* orthorhombic CaVCrB6 (space group Imm2), -0.8% biaxial strain in the (001) plane: DFT-HSE06 density of states within about 0.2 eV of the Fermi level 0.285 states/eV per atom, energy relative to the unstrained cell 1.713 meV/atom, mean in-plane stress, positive in tension -3.789 GPa
* CrCu3 (space group Pm-3m): WC (remark: not the ground state) density of states within about 0.2 eV of the Fermi level 0.616 states/eV per atom, mean Fermi velocity 4.025 10⁵ m/s, spin polarisation near the Fermi level 1.45 %, largest spin moment on one atom 3.127 μB
* trigonal Lu3As2Se (space group P-3m1), on the lattice of Sc3As2Se: DFT-PBEsol density of states within about 0.2 eV of the Fermi level 0.215 states/eV per atom
* orthorhombic MoCu (space group Pnma): optB88-vdW (remark: doubtful: it includes the strain energy of another functional's geometry) energy relative to the Pmma structure 10.69 meV/atom